Simulation summary

Task: estimate the r2SCAN+SOC result for a neutral arsenic antisite on the antimony site (AsSb) (site 1 of 3) in In₃AlAsSb₃ in P3m1 (32-atom cell).
Answer: average DOS within approximately ±0.4 eV of the Fermi level 0.041 states/eV per atom

Q: What does r2SCAN give for Ba4PBiO in I4mm?
A: The lattice parameter a is 5.179 Å, the lattice parameter c is 18.37 Å, the mass density is 5.426 g cm⁻³, the average nearest-neighbor distance is 2.904 Å and the shortest interatomic distance is 2.535 Å.